Calculated properties

We ran BEEF-vdW on cubic TiOsGa2 (space group F-43m) and found that its heat of formation is -0.18 eV atom⁻¹.
We ran PBEsol on GaCuO2 (space group C2/m) (remark: doubtful: it relaxed to a cell whose proportions differ from the given one's by over 8%) and found that its average lattice thermal conductivity at 300 K is 30.35 W/(m K), its lattice thermal conductivity perpendicular to the c axis at 300 K is 23.14 W/(m K), its lattice thermal conductivity κ_L along c at 300 K is 44.77 W/(m K) and its average lattice thermal conductivity of the isotopically pure crystal at 300 K is 30.98 W/(m K).
When tetragonal LiAgSc2Te4 (space group I-4) is calculated with PBEsol, the volume per atom is 32.6 A^3/atom.
We ran HSE06 on monoclinic MgGa2S2Te2 (space group C2) (remark: without LO-TO splitting) and found that its ω_max(Γ) is 327 1/cm.
When orthorhombic CsLiCu2Br4 (space group I222) (+1% axial strain in the [100] direction) is calculated with PBEsol (remark: without LO-TO splitting), the ω_max(Γ) is 311 1/cm.
When tetragonal LaZn2P2 (space group I4/mmm) is calculated with PBEsol, the room-temperature resistivity is 34.3 μΩ·cm.
When MgSn (space group P-6m2) (on the lattice of InSn) is calculated with MS2 (remark: doubtful), the mean Fermi velocity ⟨v_F⟩ is 12.72 10⁵ m/s.
We ran r2SCAN-L on monoclinic Ti4GaSn (space group C2/m) and found that its density of states N(E) averaged over approximately E_F ± 0.2 eV is 0.643 states/eV per atom.
When L12 PtPd3 is calculated with r2SCAN, the a-axis length is 3.912 Å, the crystal density is 14.27 g/cc and the average distance from each atom to its closest neighbor is 2.766 Å.
When rhombohedral barium hexafluoroplatinate (space group R-3m) is calculated with r2SCAN, the crystal density is 6.304 g/cc, the average distance from each atom to its closest neighbor is 2.051 Å, the a-axis length is 7.489 Å, the lattice parameter c is 7.263 Å and the mean distance between the platinum site and the 6 closest atoms is 1.943 Å.
We ran PBEsol on tetragonal NaLi2GaI4 (space group I4/mmm) and found that its bulk modulus B is 20 GPa.
We ran PET-OMat-S (machine-learned potential) on orthorhombic CoPtMn (space group Imm2) and found that its volume per atom is 12.0 A^3/atom.
We ran PBEsol on tetragonal FeIrNi (space group I4mm) and found that its polycrystalline longitudinal elastic wave velocity v_l is 5.441 km/s, its shear sound speed (polycrystalline) is 3.007 km/s and its Debye temperature from elastic wave velocities is 436.4 K.
When orthorhombic Cu2CdSnS2Te2 (space group Fmm2) (under 2 GPa pressure) is calculated with LDA (remark: without LO-TO splitting), the ω_max(Γ) is 302 1/cm.
When tetragonal WCu2 (space group I4/mmm) (cell parameters taken from TaCu2) is calculated with PET-OMat-S (machine-learned potential) (remark: without LO-TO splitting), the ω_max(Γ) is 203 1/cm.
We ran HSE06 on tetragonal MgY2Ag (space group P4/mmm) and found that its heat of formation is -0.24 eV atom⁻¹.
We ran rVV10 on MoW3Te8 (space group P-6m2) and found that its heat of formation is 0.01 eV atom⁻¹.
We ran LDA on trigonal Ti6Ga2N (space group P-3m1) (remark: doubtful: it includes the strain energy of another functional's geometry) and found that its heat of formation is -0.83 eV atom⁻¹.
When cubic V6SiAs (space group Pm-3) is calculated with r2SCAN, the room-temperature resistivity is 102.1 μΩ·cm.
We ran PBEsol on tetragonal Mg4IrCu (space group I422) and found that its density of states N(E) averaged over approximately E_F ± 0.4 eV is 0.294 states/eV per atom.
We ran MS-PBEl on triclinic MgGa2Te3Se (space group P1) and found that its computed energy gap is 1.78 eV.
When cubic TaPtCu4 (space group F-43m) is calculated with HISS, the density of states N(E) averaged over approximately E_F ± 0.2 eV is 0.358 states/eV per atom.
When tetragonal Pd4Ni (space group I4/mmm) (+2% axial strain in the [110] direction) is calculated with LDA (VWN), the net magnetic moment μ is 0.36 μB per atom.
We ran PBEsol on Y2ScAlN4 (space group Pmmm) and found that its shear sound speed (polycrystalline) is 5.007 km/s and its Debye temperature from elastic wave velocities is 713.3 K.